DFT results

Calculations on 1T-germanium disulphide with rev-vdW-DF2 yield a magnetic moment of 0.00 μ_B/atom.
Calculations on the (1 3 0) surface plane of lanthanum hafnium nitride LaHf$_3$N$_5$ (space group Cmcm, orthorhombic) with r2SCAN yield an ionisation energy of 3.44 eV.
With r2SCAN, we obtain for intermetallic MoRu$_6$In$_5$ (space group Cmmm, orthorhombic) a density ρ of 10.97 g/cm3, an energy relative to competing phases of 134 meV atom⁻¹, an energy of cohesion of 4.64 eV/atom and a DOS at the Fermi level of 0.48 per eV per atom.
With r²SCAN+rVV10, we obtain for intermetallic Ni$_2$PtSn$_4$ (space group C2/m, monoclinic) a density ρ of 10.07 g/cm3, an energy relative to competing phases of -4 meV atom⁻¹, an energy of cohesion of 4.59 eV/atom and a DOS at the Fermi level of 0.36 per eV per atom.
Calculations on Al$_{53}$SbN$_{54}$ (space group R3, rhombohedral) with r2SCAN yield an E$_f$ of -1.56 eV/atom.
Calculations on Cu in dilute solid solution in hafnium tantalum nitride HfTa$_2$N (space group P4/nmm, tetragonal) with r2SCAN yield an E$_{sol}$(Cu) of 0.63 eV, a Cu solution enthalpy at saturation of 0.70 eV, a ΔV per Cu atom of -6.4 Å^3 and a ΔH$_{sol}$(saturation) − ΔH$_{sol}$(elemental reference) of 0.07 eV.
Calculations on the (3 1 0) surface plane of zirconium phosphide Zr$_3$P (space group P4$_2$/n, tetragonal) with r2SCAN yield a surface energy γ of 1.88 J/m2.
With r²SCAN+rVV10, we obtain for the (100) surface of Li2SnSiS4 (space group I-42m) a surface energy γ of 0.55 J/m2.
Calculations on YCuTeSe (space group P21/c) with r²SCAN+rVV10 yield a volume of 22.8 Å3/atom.
Calculations on the iron boride Fe$_5$B$_2$ (space group Cmmm, orthorhombic) with r2SCAN yield a modulus of rigidity (G) of 123 GPa and a tensile modulus of 309 GPa.
With r2SCAN, we obtain for LaCN$_2$F (space group Cmcm, orthorhombic) a density ρ of 4.95 g/cm3, an energy relative to competing phases of -18 meV atom⁻¹ and an energy of cohesion of 6.30 eV/atom.
Calculations on intermetallic Ba$_4$Ag$_3$In (space group Pmm2, orthorhombic) with r2SCAN yield a density ρ of 5.45 g/cm3, an energy relative to competing phases of 28 meV atom⁻¹, an energy of cohesion of 2.71 eV/atom and a DOS at the Fermi level of 0.62 per eV per atom.
Calculations on intermetallic ZrFeAl (space group Imma, orthorhombic) (transition: Curie) with r2SCAN yield an energy of the disordered local moment (DLM) state above the ordered state of 175 meV per spin, a local magnetic moment ratio m$_{disordered}$/m$_{ordered}$ of 101 % and a pressure difference Δp (magnetically disordered minus ordered) of 0.0 GPa.
Calculations on a neutral O-site vacancy in double perovskite ReCoSr$_2$O$_6$ with r2SCAN yield a change in net magnetic moment per vacancy of 2.42 μB.
Calculations on the (001) ErMoB3 surface (space group P2_1/m) (slab: large) with RPBE yield a RPBE ΔE$_{ads}$(*H) of -1.02 eV.
With PBEsol, we obtain for Sc$_2$SiTe (space group R-3m, rhombohedral) a bulk modulus B$_0$ of 74 GPa.